Within r2SCAN+rVV10, the reaction SiH2Cl2(g) → SiH2Cl* + Cl* (dissociative adsorption) at neighbouring atoms of two dimers in one row (bare Si and bare Si) on otherwise H-passivated Si(001)-2×1 surface (2.36 nm² cell) is found to have a d(Si–Si) at the TS (bond formed) of 3.17 angstrom, a TS distance between the Cl and Si atoms that become bonded of 2.39 angstrom, a TS bond length of the Si–Cl bond that is cleaved of 2.19 angstrom and a lower bound on ν‡ (imaginary mode, absolute value) of 129 cm⁻¹.